Computed values

| Formula | Space group | Case | Theory | Remark | Result |
|---|---|---|---|---|---|
| ordered Cs2Te0.5Se0.5 | P4/mmm, no. 123 | - | PBEsol | doubtful | m_h* (harmonic average over directions) 1.899 mₑ |
| Sr2SnO4 | Cmce | -3% biaxial strain in the (100) plane | PBEsol | - | energy difference ΔE with respect to the unstrained lattice 21.27 meV atom⁻¹; average in-plane stress (tensile positive) -8.019 GPa |